Crystal & Symmetry & System & Functional & Minimum vertical gap from one-shot GW before the excitonic correction [eV] \\
\hline
PbB2Se4 & P2_1/c, no. 14 & - & derived from G0W0 from r²SCAN & 2.30 \\
lithium yttrium tetrafluoride (LiYF4) & I4_1/a, no. 88 & gap: G0W0 & G0W0 from r²SCAN & 12.53 \\
ScAlO3 perovskite & Pnma & gap: G0W0 & G0W0 from r²SCAN & 7.84 \\
BaB2Se6 & Cmce, no. 64 & - & derived from G0W0 from r²SCAN & 3.06 \\